{"compound": "GaAl2NP2", "space_group": "Imm2", "method": "PBEsol+D3(BJ)", "cell volume per atom [A^3/atom]": 16.5}